First-principles data

Crystal, Symmetry, System, Theory, Remark, Defect formation energy [eV]
PbCdSSe, R3m, "neutral S-on-Se antisite, 28-atom cell, from the pure elements", LAK, doubtful: it includes the strain energy of another functional's geometry, -0.4
InGaAl₂N₄, No. 111, "neutral Ga-on-In antisite, 32-atom cell, from the pure elements", LDA, doubtful: it includes the strain energy of another functional's geometry, -1.3